DFT results

Mn$_3$Ga$_2$Al(100) in Cmmm, 5.7 Å film
functional: r2SCAN
magnetic moment per atom: 1.77 μB per atom

MgMoPd6 in P4/mmm
functional: r2SCAN
unit cell dimension a: 3.904 Å
lattice parameter c: 7.870 Å

Mn$_2$ZnGa in P4/mmm, In$_\text{Ga}$ defect, 1 in 8
functional: PET-OMat-S (machine-learned potential)
energy of substitution: 0.91 eV

Hf$_3$ZrCN$_2$ in R3m
functional: r2SCAN
N(E) within ~0.2 eV of E$_F$: 0.533 states/eV per atom